Calculated properties

formula	symmetry	functional	gap slope with pressure [meV/GPa]	computed gap slope with log volume [eV]	computed least direct gap slope with log volume [eV]	hydrostatic bulk modulus [GPa]
Sn2KBr5	I4/mcm, tetragonal	r2SCAN+rVV10	-84.0	1.38	2.75	16.4
CsReOF6	P21/c	DFT (r2SCAN)	14.0	-0.20	-0.12	14.6
AlPSe4	I222	r2SCAN+rVV10	-225	2.72	1.10	12.1
Mo2La4O11	P4_2/n, tetragonal	r2SCAN+U	-1.8	0.24	0.31	133
NaH7S4O16	P1, triclinic	r2SCAN+rVV10	155	-3.02	-3.08	19.5
HfCa2S4	Pbam, orthorhombic	DFT (r2SCAN)	-44.4	2.80	2.80	63.1
C12H19N5O2	P-1, triclinic	r2SCAN+rVV10	-64.8	0.97	0.71	14.9
C6H12N6O10Zn	P-1, triclinic	r2SCAN+rVV10	-9.1	0.18	0.22	19.9